Computed values

Crystal & Space group & Case & Theory & Remark & Result \\
\hline
Ti$_4$Ru$_3$Cu & Fmmm & - & BEEF-vdW & - & density of states within about 0.4 eV of the Fermi level 0.637 states/eV per atom \\
Au$_2$ZnSiS$_3$Se & Cm & - & PET-OMat-S (machine-learned potential) & - & lowest optical phonon at the zone centre (negative if imaginary) 32.51 cm⁻¹ \\
SnAg$_3$Au$_3$In$_5$ & P3m1 & - & hybrid DFT (HSE06) & doubtful & density of states within about 0.4 eV of the Fermi level 0.371 states/eV per atom \\
ScHf$_3$Co$_8$ & R3m & - & DFT (r2SCAN) & - & density 11.15 g/cm³; mean distance to the nearest neighbour 2.528 Å; lattice constant a 4.803 Å; lattice constant c 23.52 Å; mean distance from the Hf site to its 16 nearest neighbours 2.847 Å \\
FeMoF$_6$ & R$\bar{3}$ & on the lattice of CuMoF6 & DFT (r2SCAN) & - & magnetic moment 0.8 μB per atom \\
Zn$_3$CdGa$_2$N$_2$O$_4$ & P1 & - & GLLB-SC & - & electron effective mass 0.19 electron masses \\
Cd$_2$HgZn$_2$Te$_5$ & R3m & R3m order with 10% unlike pairs & DFT-PBEsol & doubtful: the gap is so narrow that the bands may be crossed or inverted & computed band gap 0.1 eV \\
Ti$_4$CrN$_4$ & I4/m & - & DFT (r2SCAN) & - & lattice constant a 6.592 Å; lattice constant c 4.239 Å; density 5.400 g/cm³; mean distance to the nearest neighbour 2.016 Å; shortest distance from Ti to its first shell of neighbours 2.009 Å; longest distance from Ti to its first shell of neighbours 2.148 Å \\
SrTa2O6 & P4/mmm & - & revTPSS & - & formation energy -3.0 eV per atom \\
CuInSn & P4mm & at 1 GPa & SCAN & - & density of states within about 0.2 eV of the Fermi level 0.374 states/eV per atom \\
MgRu2CoC & P4/mmm & - & SevenNet-l3i5 (machine-learned potential) & - & elastic constant C44 49.00 GPa; Poisson's ratio (Hill average) 0.372; longitudinal speed of sound in a polycrystal 6.216 km/s; transverse speed of sound in a polycrystal 2.802 km/s; elastic Debye temperature 406.3 K \\
BaIn$_2$O$_4$ & I4/mmm & on the lattice of SrIn2O4 & rev-vdW-DF2 & - & hole mass (harmonic mean over directions) 1.356 m_e; shear modulus (Hill average) 49.44 GPa; Young's modulus (Hill average) 133.5 GPa; elastic constant C11 226.6 GPa; elastic constant C12 77.15 GPa \\